Computed values

PBEsol run on monoclinic Cu3RbS2 [No. 12] finished: average distance from the Rb site to its 17 nearest neighbors = 3.570 Å
CHGNet 0.3.0 (machine-learned potential) run on monoclinic AlIn2AsSb2 [No. 6], +1% biaxial strain in the (010) plane, other dimensions held finished: elastic strain energy = 1.750 meV atom⁻¹, half-trace of the in-plane stress tensor (compression negative) = 0.814 GPa
PBE+D3(BJ) run on pyrite-type PdS2 [No. 205] finished: electronic density of states near the Fermi level (within about 0.4 eV) = 0.563 states/eV per atom, energy difference ΔE with respect to the Pbca phase = 14.66 meV atom⁻¹
PET-OMAD-S (machine-learned potential) run on In2AlSb3 [P3m1] finished: G_VRH = 23.72 GPa, Young's modulus (Voigt–Reuss–Hill average) = 60.69 GPa, elastic constant C11 = 81.52 GPa, elastic constant C12 = 29.10 GPa, elastic constant C13 = 25.93 GPa, elastic constant C33 = 87.76 GPa